First-principles data

- single Mo adatom on the Cu(111) surface whose outermost layer is one-quarter Ta: r²SCAN+rVV10 (remark: this method missed its lab check on metal adatoms; the adatom is metastable, as it's lower once it enters or rearranges the surface; the adatom is partly embedded, or the surface buckles under it; functionals disagree on its spin; the added element's arrangement is assumed) adsorption energy from the free atom (negative if bound) -3.556 eV
- a single Cu adatom on W(110) with In in a quarter of its top layer: r²SCAN+rVV10 (remark: this method missed its lab check on metal adatoms; the added element's arrangement is assumed) adsorption energy from the free atom (negative if bound) -3.798 eV
- a single Mo adatom on one layer of pseudomorphic Pd on Mo(110): DFT (PBEsol) (remark: the same calculation in r2SCAN+rVV10 missed its lab check on metal adatoms; functionals disagree on its spin; the added element's arrangement is assumed) adsorption energy from the free atom (negative if bound) -3.535 eV
- single W adatom on one pseudomorphic layer of Rh grown on Ru(0001): RPBE (remark: the same calculation in r2SCAN+rVV10 missed its lab check on metal adatoms; the added element's arrangement is assumed) adsorption energy from the free atom (negative if bound) -5.682 eV